Computed values

RPBE on r²SCAN+rVV10 geometries gives one Rh atom on free-standing monolayer 1H-MoSe2 with one Se vacancy in the upper face (remark: the same calculation in r2SCAN+rVV10 missed its lab check) a depth of the deepest binding site below the free-atom energy (positive if bound) of 3.97 eV, an energy of the transition state for crossing the sheet, with the free atom as zero of -0.76 eV, an energy at the most stable site relative to an adatom on the pristine sheet of -1.86 eV and a ΔE<sub>TS</sub> for passing through the sheet (ref. adatom on pristine sheet) of 1.35 eV.
HSE06+rVV10 on r²SCAN+rVV10 geometries gives single Cr atom on free-standing ML h-BN with an B-rich 5-7 tilt grain boundary (B-B bonds, misorientation 21.8°) (remark: the same calculation in r2SCAN+rVV10 missed its lab check) a depth of the deepest binding site below the free-atom energy (positive if bound) of 0.54 eV, an energy of the transition state for crossing the sheet, with the free atom as zero of 2.92 eV, an energy at the most stable site relative to an adatom on the pristine sheet of -0.35 eV and a ΔE<sub>TS</sub> for passing through the sheet (ref. adatom on pristine sheet) of 3.10 eV.
HSE06+rVV10 on r²SCAN+rVV10 geometries predicts that one Al atom on free-standing pristine monolayer 1H-MoS2 (remark: the same calculation in r2SCAN+rVV10 missed its lab check) has a depth of the deepest binding site below the free-atom energy (positive if bound) of 1.68 eV and an energy of the transition state for crossing the sheet, with the free atom as zero of 1.38 eV.
RPBE on r²SCAN+rVV10 geometries predicts that one W atom on free-standing pristine graphene, at 6% biaxial tension (remark: the same calculation in r2SCAN+rVV10 missed its lab check) has a depth of the deepest binding site below the free-atom energy (positive if bound) of 0.39 eV and an energy of the transition state for crossing the sheet, with the free atom as zero of 2.04 eV.
RPBE on r²SCAN+rVV10 geometries predicts that one Sb atom on free-standing graphene with a 21.8° tilt boundary of pentagons and heptagons (remark: the same calculation in r2SCAN+rVV10 missed its lab check) has a depth of the deepest binding site below the free-atom energy (positive if bound) of -0.09 eV, an energy of the transition state for crossing the sheet, with the free atom as zero of 7.64 eV, an energy at the most stable site relative to an adatom on the pristine sheet of 0.01 eV and a ΔE<sub>TS</sub> for passing through the sheet (ref. adatom on pristine sheet) of 7.55 eV.
r²SCAN+rVV10 predicts that one Pt atom on free-standing monolayer h-BN with a single B vacancy whose 3 rim atoms are replaced by O (remark: this method missed its lab check) has a depth of the deepest binding site below the free-atom energy (positive if bound) of 1.77 eV, an energy of the transition state for crossing the sheet, with the free atom as zero of 0.28 eV, an energy at the most stable site relative to bulk Pt of 4.34 eV, an E<sub>f</sub> of the penetration transition state (μ_Pt = bulk Pt) of 6.39 eV, an energy at the most stable site relative to an adatom on the pristine sheet of -0.06 eV and a ΔE<sub>TS</sub> for passing through the sheet (ref. adatom on pristine sheet) of 1.99 eV.
PBEsol on rescaled r²SCAN geometries gives the Al_Cu–Mn_Cu defect pair in cubic Cu [#225] (supercell with 108 lattice sites) (remark: the same calculation in r2SCAN missed its lab check on indium's pairs in Cu and Ag) a binding energy of the lowest-energy configuration found (positive = attractive) of 0.020 eV.
HSE06+rVV10 on r²SCAN+rVV10 geometries predicts that 1T-HfS<sub>2</sub> monolayer, free-standing, with adjacent upper-face and lower-face S vacancies at minimum separation and one Ga atom (remark: the same calculation in r2SCAN+rVV10 missed its lab check) has a depth of the deepest binding site below the free-atom energy (positive if bound) of 2.41 eV and an energy at the most stable site relative to an adatom on the pristine sheet of -0.21 eV.
HSE06+rVV10 on r²SCAN+rVV10 geometries predicts that a single Bi atom on free-standing graphene with a mono-H-terminated divacancy (4 rim atoms, one H each) (remark: the same calculation in r2SCAN+rVV10 missed its lab check) has a depth of the deepest binding site below the free-atom energy (positive if bound) of 0.05 eV, an energy of the transition state for crossing the sheet, with the free atom as zero of 3.70 eV, an energy at the most stable site relative to an adatom on the pristine sheet of 0.14 eV and a ΔE<sub>TS</sub> for passing through the sheet (ref. adatom on pristine sheet) of 3.89 eV.
r²SCAN+rVV10 predicts that one Na atom on free-standing monolayer 1H-WS2 with a vacancy of one W and three of its S neighbours (cut from the upper face) (remark: this method missed its lab check) has a depth of the deepest binding site below the free-atom energy (positive if bound) of 2.44 eV, an energy of the transition state for crossing the sheet, with the free atom as zero of -0.73 eV, an energy at the most stable site relative to bulk Na of -1.31 eV, an E<sub>f</sub> of the penetration transition state (μ_Na = bulk Na) of 0.40 eV, an energy at the most stable site relative to an adatom on the pristine sheet of -1.40 eV and a ΔE<sub>TS</sub> for passing through the sheet (ref. adatom on pristine sheet) of 0.31 eV.
RPBE on rescaled r²SCAN geometries gives the C-C pair (interstitial C) in Rh [Fm-3m] (108-site supercell) (remark: not checked against measurements) a binding energy of the lowest-energy configuration found (positive = attractive) of -0.020 eV.
rev-vdW-DF2 on r²SCAN+rVV10 geometries predicts that one Ti atom on free-standing graphene with a divacancy whose 4 rim atoms are replaced by O (remark: the same calculation in r2SCAN+rVV10 missed its lab check; a lower state that displaces an atom of the sheet isn't counted) has a depth of the deepest binding site below the free-atom energy (positive if bound) of 4.52 eV and an energy at the most stable site relative to an adatom on the pristine sheet of -2.75 eV.